1. Be2HgZnTeSe3 in Cm, -0.8% biaxial strain in the (001) plane: r2SCAN mean electron mass 0.16 electron masses
2. ZrSn3S8 in No. 156: r²SCAN+D3(BJ) mean electron mass 0.56 electron masses
3. C5H16N2O10P2 in No. 2, under 2 GPa: r²SCAN+D3(BJ) (remark: doubtful: the cell isn't fully relaxed) mean electron mass 8.64 electron masses
4. zinc-blende BP in F-43m: GFN1-xTB (tight binding) mean electron mass 0.52 electron masses [lab value: electron mass = 0.67 m_e (zincblende, 300 K)]
5. Zn3Cd3S5Se in No. 1: PBEsol mean electron mass 0.13 electron masses
6. Cd3ZnSe4 in R3m: LDA mean electron mass 0.06 electron masses
7. ordered Rb1.5K0.5BePb in No. 6: r2SCAN mean electron mass 0.25 electron masses
8. C4H6O2 in No. 43: r²SCAN+D3(BJ) mean electron mass 1.68 electron masses
9. ordered K0.25Rb0.75LiTe in No. 107, (001) plane strained biaxially by -0.5%: PBEsol mean electron mass 0.23 electron masses
10. CaPb2Hf3O9 in No. 65, under 3 GPa: PBEsol mean electron mass 0.55 electron masses
11. ordered Sn0.5Si0.5O2 in No. 9: optB88-vdW mean electron mass 0.52 electron masses
12. Ca2AsH in No. 129: PBEsol mean electron mass 0.57 electron masses
13. pyrochlore Sc2Si2O7 in Fd-3m, +4.5% shear strain between [001] and [110]: PBEsol mean electron mass 2.48 electron masses
14. ordered Zn0.5Cd0.5Sn2O3 in No. 6, under 2.5 GPa: PBEsol (remark: doubtful: the gap is so narrow that the bands may be inverted) mean electron mass 0.70 electron masses
15. SrZrBiSbO8 in No. 8: PBEsol mean electron mass 0.30 electron masses
16. InSiS3 in No. 162: SCAN mean electron mass 0.24 electron masses
17. La3LuSc2O9 in No. 156, -3% equibiaxial strain in (0001), other strain components zero: MS0 mean electron mass 1.75 electron masses
18. Li3VO4 in No. 13: PBEsol mean electron mass 3.27 electron masses
19. Pb2P2O7 in C2/m: HSE06 mean electron mass 0.65 electron masses
20. ordered Al0.625Ga0.375N in No. 21, -0.75% [100] uniaxial strain: TASK mean electron mass 0.37 electron masses
21. C8H18N2O4 in C2/m: GLLB-SC (remark: doubtful) mean electron mass 3.00 electron masses
22. PbZnTe2 in No. 122: HSE06 mean electron mass 0.42 electron masses
23. C34H44 in No. 2: LDA (remark: doubtful) mean electron mass 5.04 electron masses
24. ordered Hg0.25Mg0.75S0.875Se0.125 in No. 156: PBEsol mean electron mass 0.18 electron masses
25. β-Al2TiO5 in No. 63, +1% [001] uniaxial strain: TASK mean electron mass 2.52 electron masses
26. BaCrO4 in No. 88, -1% [100] uniaxial strain: r2SCAN mean electron mass 3.30 electron masses
27. ScBN2 in Pmma: rev-vdW-DF2 mean electron mass 0.31 electron masses
28. Cs2AuSb in Cmcm: r²SCAN+D3(BJ) mean electron mass 0.48 electron masses
29. MgSc2SiO6 in No. 148: r2SCAN mean electron mass 1.89 electron masses
30. C18Cl12 in No. 15: r²SCAN+D3(BJ) mean electron mass 2.85 electron masses
31. Pb2SeTe, sheet: PBEsol (remark: doubtful) mean electron mass 0.16 electron masses
32. NaScSe2 in No. 156, keeping the CuScSe2 lattice: TASK (remark: doubtful) mean electron mass 1.24 electron masses